Crystal	System	Functional	Remark	Result
amorphous In-Ga-Zn oxide (In:Ga:Zn = 5:1:6)	Zn atom (neighbours O at 1.91, 1.95 and 2.00 Å; H at 1.71 Å; nearest metal Ga at 2.82 Å; 1.71 Å from the defect) at an O vacancy holding one H (charge -1; as H on metal; the missing O was bonded to 2 In and 2 Zn; nearest metals Zn at 1.8 Å, In at 1.9 Å, In at 1.9 Å, Zn at 2.5 Å and Zn at 3.1 Å)	r2SCAN	such values missed their lab check; a learned potential made the glass; the structure isn't a minimum in HSE06; metals trap two of the electrons, and in HSE06 such forms are almost never as stable as charge +1; the sign means little, as η is near 1	quadrupole coupling C_Q of ⁶⁷Zn -20.8 MHz; field-gradient asymmetry η 0.90
transition state of the gas-phase abstraction Co(tmeda)Cl2 + O → Co(CH3N(CH2)CH2CH2N(CH3)CH3)Cl2 + OH	doublet path; tmeda: tetramethylethylenediamine	ωB97X-D3(BJ)	spin-contaminated	C-H distance (breaking bond) 1.32 Å; C-H Mayer bond order (breaking bond) 0.52; O-H distance (forming bond) 1.17 Å; O-H Mayer bond order (forming bond) 0.51
theta-aluminum(III) oxide	fluorine-hydrogen pair (F(O)–H(i)), charge -1, spin 1/2, on the O site with 3 Al at a mean 1.83 Å, about C1 symmetry, nucleus: O with 4 Al at 1.80 to 1.97 Å, 1.8 Å from the atom with the most spin	HSE06	this charge is never the stable one	principal ¹⁷O hyperfine value (smallest in size) -83.9 MHz; principal ¹⁷O hyperfine value (middle in size) -84.8 MHz; principal ¹⁷O hyperfine value (largest in size) -104 MHz; core-polarization part of the isotropic ¹⁷O hyperfine coupling 3.34 MHz
an N vacancy with added O near the interface of Si3N4 on the polar faces of Al0.25Ga0.75N	3.9 Å into the Al0.25Ga0.75N from interface 1, the metal face, (0001), of Al0.25Ga0.75N against Si3N4	HSE06	one site in one model; one charge is only metastable; this method missed its lab check	transition level above valence band of Al0.25Ga0.75N (+1/0) 3.86 eV; transition level above valence band of Al0.25Ga0.75N (+1/-1) 3.82 eV; transition level above valence band of Al0.25Ga0.75N (0/-1) 3.78 eV
MnCl2 (10-14) surface	reaction Mn* + 2 Cl* + NH3(g) → Mn vacancy + MnCl(NH2)(g) + HCl(g) at a top Mn atom (originally bonded to 5 Cl), periodic surface cell, 1.58 nm² in area	HSE06-D3(BJ)//r2SCAN+rVV10	r2SCAN+rVV10 missed its lab check on which materials etch	overall reaction energy per atom removed 4.36 eV
alpha-dibismuth tritelluride	molybdenum on the bismuth site (Mo(Bi)), atoms exchanged with reservoirs of the pure elements	rev-vdW-DF2 with HSE06 band edges	not checked against measurements	formation energy with Fermi level in mid gap 1.59 eV; most stable charge with Fermi level in mid gap 0.00 e
amorphous indium gallium zinc oxide with an atomic ratio of In:Ga:Zn = 2:3:1	Ga atom (with a share of the trapped electrons; neighbours O at 1.90, 1.94 and 1.96 Å; nearest metal In at 2.65 Å; 4.07 Å from the defect) at interstitial H (charge -1; as a hydroxyl; nearest metals Ga at 2.3 Å, Ga at 2.4 Å, In at 2.7 Å, In at 2.8 Å and In at 3.0 Å)	LAK on r2SCAN geometries	such values missed their lab check; a learned potential made the glass; metals trap two of the electrons, and in HSE06 such forms are almost never as stable as charge +1; includes a lasting rearrangement of the glass	quadrupole coupling C_Q of ⁷¹Ga -33.0 MHz; field-gradient asymmetry η 0.56
outward diffusion of B at the W(100) surface	1.2 B atoms/nm², from its most stable site 2.15 to 4.3 Å deep to that up to 2.15 Å deep	r2SCAN+rVV10 on rescaled rev-vdW-DF2 geometries	not checked against measurements; a lower route may have been missed	overall barrier (without zero-point energy) 1.97 eV